Calculated properties

BaMg2O3 [Immm] was studied in DFT-r2SCAN, where its lattice thermal conductivity κ$_{a}$ at room temperature from r2SCAN BTE calculations equals 9.64 W/(m·K), its r2SCAN lattice thermal conductivity κ$_{L}$ in the b direction at room temperature from the phonon Boltzmann equation equals 11.16 W/(m·K), its c-axis κ$_{lat}$ at room temperature from first-principles Boltzmann transport (r²SCAN) equals 7.92 W/(m·K), its κ-weighted median phonon MFP (r2SCAN, BTE, 300 K) equals 12.2 nm, its lattice contribution to the thermal conductivity at room temperature (directional average, single isotope per element, r2SCAN + BTE) equals 9.77 W/(m·K) and its four-phonon scattering fraction for heat-carrying modes at room temperature from the Boltzmann transport equation with r2SCAN equals 6.9 %.
Within phonons alone in r2SCAN, at 300 K, Ti$_{3}$MoAl$_{2}$ [P$\bar{3}$m1] is found to have an electron mean free path at room temperature of 8.5 nm and a phonon-limited electrical resistivity at room temperature of 59.98 μΩ-cm.
TlTeS [P2$_{1}$] was studied in r2SCAN+rVV10, where its ΔH$_{f}$ equals -0.15 eV/atom.
Mn$_{2}$FeZnN [P4/mmm] was studied in DFT-r2SCAN, where its ΔH$_{f}$ equals -0.28 eV/atom.